DFT results

formula; method; remark; result
AlAs0.3125P0.6875/Ge on Ge(110); HSE06 with spin–orbit coupling; -; "VBO (AlAs0.3125P0.6875 relative to Ge) -1.457 eV; calculated band gap of AlAs0.3125P0.6875 1.987 eV; calculated band gap of Ge 0.716 eV"
β-AlIn0.25Ga0.75O3–β-Al0.25In0.25Ga1.5O3 heterointerface on β-Ga2O3(010); a dielectric-dependent hybrid with spin–orbit coupling; this method failed a lab check: barrier for holes; VBO (β-AlIn0.25Ga0.75O3 relative to β-Al0.25In0.25Ga1.5O3) -0.095 eV